Computed values

4H-carborundum in P63mc, no. 186, interstitial C adjacent to Ti at the Si position, 4H polytype, charge -1, spin 1/2, on the quasi-cubic site of Si, about Cs symmetry, nucleus: Si with 4 C at 1.84 to 1.91 Å, 4.39 Å from the atom with the most spin, mean of 2 alike by r2SCAN on HSE06 geometries → net unpaired spin inside the atomic Voronoi polyhedron 0.007 electrons
monoclinic hafnium(IV) oxide, H interstitial adjacent to Sc at the Hf position, charge -1, spin 1/2, about C1 symmetry, nucleus: Sc with 7 O at 2.10 to 2.23 Å and 1 H at 2.38 Å, part of the defect, 4.14 Å from the atom with the most spin by HSE (remark: this charge is never the stable one) → net unpaired spin inside the atomic Voronoi polyhedron 0.011 electrons, atomic d spin population ρ_d (PAW sphere) 0.011 electrons